When the 9 O atoms (those within 4 Å of the defect) at an O vacancy (charge +2; the missing O was bonded to 2 In and 1 Ga; nearest metals In at 2.1 Å, In at 2.3 Å, Ga at 2.7 Å, Ga at 3.3 Å and Ga at 3.9 Å) in a-InGaZnO₄ (low density, 4.75 g/cc) is calculated with r²SCAN (remark: not checked against measurements; a learned potential made the glass; without the cell's charged background, about 0.2 eV higher per unit of positive charge), the average initial-state O 1s core-level binding energy shift relative to the same atoms in the defect-free structure is 0.10 eV.

When the 12 O atoms (those within 4 Å of the defect) at interstitial H (charge -1; as H on metal; nearest metals In at 1.8 Å, In at 2.0 Å, Ga at 2.8 Å, In at 3.0 Å and Ga at 3.7 Å) in indium gallium oxide (amorphous, 3 In per 1 Ga) is calculated with r²SCAN (remark: not checked against measurements; a learned potential made the glass; usually not the lowest form at this charge; without the cell's charged background, about 0.2 eV higher per unit of positive charge), the average initial-state O 1s core-level binding energy shift relative to the same atoms in the defect-free structure is -0.19 eV.

When the 13 O atoms (those within 4 Å of the defect) at an O vacancy (charge +2; the missing O was bonded to 3 Ga; nearest metals Ga at 2.3 Å, Ga at 2.4 Å, Ga at 2.7 Å, Ga at 3.0 Å and Ga at 3.3 Å) in Ga₂O₃ with an amorphous structure is calculated with r²SCAN (remark: not checked against measurements; a learned potential made the glass; without the cell's charged background, about 0.2 eV higher per unit of positive charge), the average initial-state O 1s core-level binding energy shift relative to the same atoms in the defect-free structure is 0.25 eV.

When the 11 O atoms (those within 4 Å of the defect) at an O vacancy (charge 0; the missing O was bonded to 1 Ga and 2 Zn; nearest metals Ga at 1.6 Å, Zn at 1.6 Å, Zn at 1.7 Å, Zn at 3.2 Å and Ga at 3.3 Å) in gallium zinc oxide (amorphous, 1 Ga per 5 Zn) is calculated with r²SCAN (remark: not checked against measurements; a learned potential made the glass), the average initial-state O 1s core-level binding energy shift relative to the same atoms in the defect-free structure is 0.01 eV.

When the model's 2 O atoms bonded to one Al, one In and one Zn in the amorphous InGaZnO4 in a stack of amorphous Al2O3 on amorphous InGaZnO4 is calculated with PBEsol on HSE06 geometries (remark: atoms' shifts narrowly missed their lab check; one small model of the interface), the average initial-state O 1s core-level shift relative to the mean binding energy inside the amorphous InGaZnO₄ is -0.52 eV, the minimum O 1s binding-energy shift in the initial-state approximation, referenced to the mean line inside the amorphous InGaZnO₄ layer is -1.09 eV and the upper end of the range of initial-state O 1s binding-energy shifts from the average line inside the a-InGaZnO₄ is 0.05 eV.

When the 12 O atoms (those within 4 Å of the defect) at an O vacancy holding one H (charge +1; as H on metal; the missing O was bonded to 3 In and 1 Ga; nearest metals Ga at 1.7 Å, In at 2.3 Å, In at 2.6 Å, In at 2.7 Å and In at 3.3 Å) in non-crystalline In–Ga–Zn oxide with [In]:[Ga]:[Zn] = 3:1:1 is calculated with r²SCAN (remark: not checked against measurements; a learned potential made the glass; without the cell's charged background, about 0.2 eV higher per unit of positive charge), the average initial-state O 1s core-level binding energy shift relative to the same atoms in the defect-free structure is -0.04 eV.

When the 11 non-hydroxyl O atoms (those within 4 Å of the defect) at interstitial H (charge -1; as a hydroxyl; nearest metals Ga at 2.3 Å, In at 2.7 Å, Ga at 2.9 Å, In at 2.9 Å and Ga at 2.9 Å) in amorphous In-Ga-Zn oxide (In:Ga:Zn = 2:2:1) is calculated with r²SCAN (remark: not checked against measurements; a learned potential made the glass; metals trap two of the electrons, and in HSE06 such forms are almost never as stable as charge +1; without the cell's charged background, about 0.2 eV higher per unit of positive charge), the average initial-state O 1s core-level binding energy shift relative to the same atoms in the defect-free structure is 0.02 eV.

When the 11 non-hydroxyl O atoms (those within 4 Å of the defect) at interstitial H (charge +1; as a hydroxyl; nearest metals Zn at 2.1 Å, Zn at 2.4 Å, In at 2.6 Å, In at 2.7 Å and Zn at 2.7 Å) in indium zinc oxide (amorphous, 1 In per 3 Zn) is calculated with r²SCAN (remark: not checked against measurements; a learned potential made the glass; includes a lasting rearrangement of the glass; without the cell's charged background, about 0.2 eV higher per unit of positive charge), the average initial-state O 1s core-level binding energy shift relative to the same atoms in the defect-free structure is 0.08 eV.